{"compound": "a-InGaZnO4 model prepared by cooling at 270 K/ps", "system": "In atom (bonded to 5 O; to 6 O without the defect; 2.50 Å from the defect) at an O vacancy (charge +2; the missing O was bonded to 3 In; nearest metals In at 2.3 Å, In at 2.5 Å, In at 2.7 Å, In at 3.2 Å and Ga at 3.5 Å)", "method": "r2SCAN meta-GGA", "remark": "not checked against measurements; a learned potential made the glass; without the cell's charged background, about 0.2 eV higher per unit of positive charge; with the core hole its sign may differ", "initial-state contribution to the In 1s binding energy shift from the average over In atoms in the defect-free film [eV]": 0.17, "change in the atom's initial-state In 1s binding energy on introducing the defect [eV]": 0.20}